Simulation summary

With HSE06, we obtain for a copper interstitial defect (Cu_i) in rutile GeO2 (most stable configuration on the diffusion path) (remark: a rival form or path lies close; not checked against measurements) a defect relaxation volume in charge state +1 at E_F = E_VBM of 12.9 Å3 and a relaxation volume at charge +1, Fermi level at the bottom of the conduction band of 21.4 Å3. With RPBE, we obtain for diffusion of the pair of substitutional S and a vacancy on Si sites along the (103)[010] symmetric tilt grain boundary in C11b WSi2 (remark: not checked against measurements) a migration activation energy E_a,m parallel to [010] of 1.69 eV, a migration activation energy E_a,m parallel to [-301] of 1.94 eV, a migration barrier along the easiest direction, referenced to bulk of 0.52 eV and a migration barrier in the easiest direction minus the bulk's, plus the segregation energy of -0.53 eV. With PBEsol on rescaled r²SCAN geometries, we obtain for the B-C interstitial pair in Ru (P63/mmc, hexagonal) (96-site cell, pair separation 1.78 Å, 3 common host neighbours, B with 6 and C with 6 Ru neighbours) (remark: not checked against measurements; may not be converged with the cell's size) an E_bind (> 0 attractive, < 0 repulsive) of -0.151 eV. With ωB97M-V/SMD//B3LYP-D4, we obtain for the second transition state in the aqueous cleavage of the Si-O bond of Si(CH3)2(OH)-OSiH3 (a cluster model of a low-k organosilicate) by OH⁻ with N(CH3)4⁺ (3 further explicit waters, etchant at 1 mol/L, its parts already together, associative path; at this point: Si-O breaks) a Wiberg bond index of the Si–O bond to the leaving group of 0.22, an IAO-derived charge of the silicon center of 1.66 e and an IAO atomic charge on the departing O atom of -1.06 e. With TASK, we obtain for V_Zn close to the interface of amorphous HfO2 deposited on amorphous InGaZn4O7 (2.2 Å deep in a-InGaZn4O7, measured from interface 1) (remark: one site in one model; a metastable level in HSE06; the glass itself may hold the carrier; the defect moves or rebonds away from this site; includes a wider rearrangement of the stack; the same calculation in HSE06 missed its lab check) a Fermi level above the amorphous InGaZn4O7 VBM at which charge states +1 and 0 have equal formation energy of 0.64 eV. Calculations on an O vacancy near the interface of HfO2 on SiO2 on Si(110) (0.4 Å into the amorphous SiO2 from interface 3, the second interface of SiO2 with HfO2, total charge 0, reaction: Si-Si + H2 → Si-H + H-Si) with r²SCAN + transition-state theory with a kT/h prefactor (remark: one path at one site in one model; not checked against measurements) yield a zero-point-corrected log10 of the reverse reaction rate in s⁻¹ at 125 °C of -16.0 and a zero-point-corrected log10 of the reverse reaction rate in s⁻¹ at 400 °C of -4.0. With HISS, we obtain for Ga vacancy near the interface of coherently strained Al0.25Ga0.75N on GaN(0001) (interface 1: Ga-polar GaN(0001) against Al0.25Ga0.75N, site 6.2 Å into GaN with 4 N neighbours) (remark: one site in one model; the same calculation in HSE06 missed its lab check) a disproportionation energy U_eff for 2 D^q → D^(q+1) + D^(q−1), q = -1 of 0.53 eV and a disproportionation energy U_eff for 2 D^q → D^(q+1) + D^(q−1), q = -2 of 0.43 eV. With TASK, we obtain for an O vacancy in the near-interface region of amorphous Al2O3 on a single MoS2 layer (d = 1.5 Å from interface 1 into a-Al2O3, local coordination 3 × Al) (remark: one site in one model; one charge is only metastable; a charge may be bound only by the small cell; the same calculation in HSE06 missed its lab check) an E_t − E_V (+1/0, ML MoS2) of 2.06 eV. Calculations on the aqueous conversion of [Ca(C2O4)(OH)(H2O)6]⁻ (distorted dodecahedral, singlet, ligand bound by 1 carboxyl O) to [Ca(C2O4)(OH)(H2O)4]⁻ (capped trigonal prismatic, singlet, ligand bound by 2 carboxyl O) (balanced by liquid water; ligand, in any protonation state: oxalate) with ωB97M-V/SMD//B3LYP-D4 with no outer waters (remark: not checked against measurements) yield a standard Gibbs free energy change at 25 °C of -23.4 kJ mol⁻¹. Calculations on an In atom (bonded to 5 O; 3.16 Å from the defect) at interstitial H (charge +1; as a hydroxyl; nearest metals Ga at 2.4 Å, In at 2.6 Å, Zn at 2.9 Å, In at 3.1 Å and In at 3.2 Å) in amorphous In-Ga-Zn oxide (In:Ga:Zn = 5:1:6) with r2SCAN (remark: such values missed their lab check, which had only other elements; a learned potential made the glass) yield a C_Q (e²qQ/h) of ¹¹⁵In of 302 MHz and a η_Q of 0.78. Calculations on the reaction SiH4* → SiH3* + H* on Si-terminated PtSi(011) (axes b < a < c) precovered with 17.7 Pt per nm² (surface cell area 1.58 nm²) with RPBE//rev-vdW-DF2 (remark: not checked against measurements; an adsorbed state may be short-lived; it may split as it lands; a bond is so stretched that an adsorbate may be little more than its pieces) yield a reaction energy with each species adsorbed separately of -1.68 eV. With r²SCAN on r²SCAN+rVV10 geometries, we obtain for a Cl atom (bonded to Mo; one of 2 alike) of intact adsorbed MoO2Cl2 on Ge(100)-(2×1), with one OH and one H on each dimer, and every OH on the same side of the row (coverage 0.78 per nm²) an atoms-in-molecules (AIM) charge on Cl in the ground state of -0.53 e and a difference between the highest and lowest initial-state Cl 2p3/2 shifts of like atoms of 0.16 eV.